Computed values

orthorhombic BaTeS (#63) by PBE -> average volume per atom 34.0 Å³/atom
rhombohedral La₂InAlO₆ (#148) by r2SCAN -> average volume per atom 12.4 Å³/atom
Zr2Nb2Fe3 (P6/mmm) by r2SCAN -> maximum atomic magnetic moment μ_max 2.43 Bohr magnetons, magnetization 0.52 T, absolute spin polarisation at the Fermi level 11 %, energy of the lowest non-ferromagnetic order relative to the ferromagnetic state 8 meV per magnetic atom
tetragonal BaRh₂Sb₂ (#139) by r2SCAN -> average volume per atom 25.0 Å³/atom